Computed values

Ca1 Hf1 Rh4 Si4 (P4/mmm) / r²SCAN / reflectance at 450 nm: 43 % / reflectance at 550 nm: 55 % / reflectance at 633 nm: 54 % / reflectance at 650 nm: 54 %
Al5 Ca1 Ni1 Pd1 (Imm2) / r²SCAN / reflectance at 450 nm: 57 % / reflectance at 550 nm: 53 % / reflectance at 633 nm: 54 % / reflectance at 650 nm: 55 %